Ca₂SbI in R-3m, no. 166 | r²SCAN (remark: without LO-TO splitting) | highest zone-center phonon: 207 cm⁻¹
Zn2SnSiN4 in I-4 | HLE17 | theoretical band gap: 1.98 eV
SrPdTe in P-6m2, no. 187 | rev-vdW-DF2 | lowest optical phonon at the zone centre (negative if imaginary): 52.53 cm⁻¹
DyYV₂O₈ in I-4m2, no. 119 | PBEsol | largest spin moment on one atom: 4.866 μB | energy of mixing from YVO4 and DyVO4 in the I41/amd structure: -0.897 meV/atom
InAu₂AsTe₄ in P1, no. 1 | r²SCAN | shear modulus (Hill average): 7.93 GPa | Young's modulus (Hill average): 20.73 GPa | Poisson's ratio (Hill average): 0.307 | longitudinal speed of sound in a polycrystal: 2.037 km/s | transverse speed of sound in a polycrystal: 1.076 km/s
Nb₄W in I4/m, no. 87, +1.5% biaxial (001) strain at constant perpendicular cell length | MACE-MPA-0 (machine-learned potential) (remark: without LO-TO splitting) | highest zone-center phonon: 207 cm⁻¹
BiSF in P3m1, no. 156 | r²SCAN+rVV10 | theoretical smallest direct gap: 1.836 eV
Hg2Zn3SSe4 in R3m | PET-OMat-S (machine-learned potential) | bulk modulus: 50 GPa
Al3PO7 in R3m | HSE06+BSE | binding energy of the lowest direct exciton: 0.813 eV | refractive index at 589 nm with excitons: 1.690
Sr₄Mg₄Si₃Ge in Pm, no. 6 | LDA | formation energy: -0.49 eV per atom
SrLa₂ZrO₆ in R3, no. 146 | HSE06 | formation energy: -3.47 eV per atom
PdAl3 in P21/m | PBEsol | volume: 15.4 Å³ per atom
Pt₅SiAs in P4/mmm, no. 123, with the lattice vectors of Ni₅SiAs | PBEsol+SOC | theoretical band gap: 0.00 eV
W₃Te in Pm-3n, no. 223, with the lattice vectors of Nb₃Te | r²SCAN | mean distance to the nearest neighbour: 2.712 Å | mean distance from the W site to its 14 nearest neighbours: 3.061 Å
TiNH in F-43m, no. 216 | r²SCAN | volume: 8.4 Å³ per atom
NbTaAl in Imma | PBEsol+DMFT | largest lasting moment of a d shell in the paramagnet: 0.106 μB | largest instantaneous moment of a d shell: 1.758 μB | mass enhancement of the quasiparticles: 1.082
Ga₇As₄Sb₃ in R3m, no. 160 | PBEsol (remark: without LO-TO splitting) | highest zone-center phonon: 255 cm⁻¹
TaNi₄Cu in F-43m, no. 216 | WC (remark: doubtful: it includes the strain energy of another functional's geometry) | formation energy: -0.24 eV per atom
BeCu₂Br₄ in I-42m, no. 121 | rSCAN | volume: 23.7 Å³ per atom
Ru2CuAl in P4/mmm, on the lattice of Pt2CuAl | r²SCAN | mean distance to the nearest neighbour: 2.643 Å | mean distance from the Ru site to its 12 nearest neighbours: 2.699 Å
Cr2Ni in Fd-3m, on the lattice of Cr2Ir | PBEsol | magnetic moment: 0.00 μB per atom
Ti₂Cr₂C₃ in C2/m, no. 12 | MACE-MPA-0 (machine-learned potential) | lowest optical phonon at the zone centre (negative if imaginary): 179.3 cm⁻¹
In₂GaAl₂N₅ in I-4m2, no. 119 | r²SCAN | electron effective mass: 0.17 electron masses
ZrTaNb₂ in Fm-3m, no. 225 | PBEsol | formation energy: 0.07 eV per atom
RbKCaH₄ in I4mm, no. 107 | r²SCAN | lattice constant a: 4.441 Å | lattice constant c: 14.48 Å | density: 1.962 g/cm³ | mean distance to the nearest neighbour: 2.409 Å
Ga₂Al₂As₃Sb in C2, no. 5, biaxial ε_∥ = -3%, (001) plane | r²SCAN (remark: without LO-TO splitting) | highest zone-center phonon: 375 cm⁻¹
Ti₃Te in Pm-3n, no. 223 | PBEsol | bulk modulus: 129 GPa
InGaNAs in Pm, no. 6 | HSE06 (remark: doubtful: it includes the strain energy of another functional's geometry) | formation energy: 0.01 eV per atom
Cs₂AuCdI in P4/nmm, no. 129, at 8 GPa | HSE06 (remark: without LO-TO splitting) | highest zone-center phonon: 134 cm⁻¹
Pt2AgIn in P4/mmm | optB86b-vdW | volume: 16.7 Å³ per atom
AlGaPN in I-4m2, no. 119 | GAM | density of states within about 0.4 eV of the Fermi level: 0.323 states/eV per atom
Sn₂Ge₃Se₂Te₂S in Cm, no. 8 | r²SCAN | volume: 27.2 Å³ per atom